DFT results

low-density amorphous InGaZnO4 (5.53 g/cm³), O atom (bonded to 2 In and 1 Zn; 2.24 Å from the defect) at interstitial H (charge -1; as a hydroxyl; nearest metals In at 2.5 Å, In at 2.7 Å, Zn at 2.7 Å, In at 2.7 Å and In at 2.9 Å) by r²SCAN (remark: not checked against measurements; a learned potential made the glass; metals trap two of the electrons, and in HSE06 such forms are almost never as stable as charge +1; includes a lasting rearrangement of the glass; without the cell's charged background, about 0.2 eV higher per unit of positive charge; with the core hole its sign may differ) → initial-state O 1s binding energy relative to the average for oxygen in the defect-free film -0.67 eV, initial-state O 1s core-level binding energy shift relative to the same atom in the defect-free structure -0.50 eV